C at the Σ7 (321)[-111] symmetric tilt grain boundary in fcc Ir, interstitial, 1.21 solute atoms per nm²
functional: PBEsol + Landauer transport
remark: the same calculation in r2SCAN missed its lab check on pure metals' clean boundaries; may not be converged
specific resistance added to the clean boundary's: -0.055 fΩ m²
specific resistance: 0.669 fΩ m²
mean electron reflection probability: 57.4 %
Landauer conductance per area: 0.8592 ×10¹⁵ S/m²

oxygen incorporated interstitially at a Σ = 5 symmetric tilt boundary ((210) boundary plane, [001] rotation axis) in RuAl with the CsCl structure, solute coverage 0.84 atoms/nm²
functional: PBEsol + Landauer transport
remark: the same calculation in r2SCAN missed its lab check on pure metals' clean boundaries; may not be converged
specific resistance added to the clean boundary's: -0.030 fΩ m²
specific resistance: 1.67 fΩ m²
mean electron reflection probability: 69.1 %
Landauer conductance per area: 0.4133 ×10¹⁵ S/m²

Sc guest atoms at the symmetric (10-12)[1-210] tilt boundary of hcp Ru, Ru-site substitution, solute areal density 5.84 nm⁻²
functional: LAK + Landauer transport
remark: the same calculation in r2SCAN missed its lab check on pure metals' clean boundaries; may not be converged
specific resistance added to the clean boundary's: 0.122 fΩ m²
specific resistance: 0.672 fΩ m²
mean electron reflection probability: 54.0 %
Landauer conductance per area: 0.8034 ×10¹⁵ S/m²

N at the Σ7(321)[-111] symmetric tilt GB in bcc Mo, interstitial site, solute coverage 5.38 atoms/nm²
functional: LAK + Landauer transport
remark: the same calculation in r2SCAN missed its lab check on pure metals' clean boundaries; the solute changed the boundary's structure; may not be converged
specific resistance added to the clean boundary's: 0.332 fΩ m²
specific resistance: 1.13 fΩ m²
mean electron reflection probability: 56.5 %
Landauer conductance per area: 0.4989 ×10¹⁵ S/m²

fcc Cu Σ5 (310)[001] symmetric tilt grain boundary with Mo segregant, Cu-site substitution, solute areal density 2.47 nm⁻²
functional: LDA + Landauer transport
remark: the same calculation in r2SCAN missed its lab check on pure metals' clean boundaries; what a magnetic solute adds depends strongly on the functional; the functionals differ on the solute's moment; may not be converged; its magnetic state is unsure
specific resistance added to the clean boundary's: 0.501 fΩ m²
specific resistance: 0.649 fΩ m²
mean electron reflection probability: 42.7 %
Landauer conductance per area: 0.6582 ×10¹⁵ S/m²

N in fcc Rh (at the Σ5 (001) twist GB), interstitial site, solute coverage 1.38 atoms/nm²
functional: PBEsol + Landauer transport
remark: the same calculation in r2SCAN missed its lab check on pure metals' clean boundaries; may not be converged
specific resistance added to the clean boundary's: 0.025 fΩ m²
specific resistance: 0.446 fΩ m²
mean electron reflection probability: 51.3 %
Landauer conductance per area: 1.151 ×10¹⁵ S/m²

Cl substituting for Al at the Σ5 (210)[001] symmetric tilt grain boundary in CsCl-type NiAl, 1.36 solute atoms per nm²
functional: r2SCAN + Landauer transport
remark: this method missed its lab check on pure metals' clean boundaries; may not be converged
specific resistance added to the clean boundary's: 0.095 fΩ m²
specific resistance: 0.912 fΩ m²
mean electron reflection probability: 48.1 %
Landauer conductance per area: 0.5277 ×10¹⁵ S/m²

P substituting for Ti at the (131) twin boundary in C54 TiSi2, 1.37 solute atoms per nm², with a the shortest axis and c the longest
functional: r2SCAN + Landauer transport
remark: this method missed its lab check on pure metals' clean boundaries; may not be converged
specific resistance added to the clean boundary's: -0.21 fΩ m²
specific resistance: 1.73 fΩ m²
mean electron reflection probability: 52.0 %
Landauer conductance per area: 0.2996 ×10¹⁵ S/m²

C at the asymmetric 31° grain boundary (-5 -3 4)/(-3 2 1) in θ-CuAl2, lowest-lying configuration found, 1.81 solute atoms nm⁻²
functional: LAK + Landauer transport
remark: the same calculation in r2SCAN missed its lab check on pure metals' clean boundaries
specific resistance added to the clean boundary's: 0.16 fΩ m²
specific resistance: 1.19 fΩ m²
mean electron reflection probability (incident from the (-5 -3 4) grain): 53.3 %
mean electron reflection probability (incident from the (-3 2 1) grain): 51.9 %
Landauer conductance per area: 0.4405 ×10¹⁵ S/m²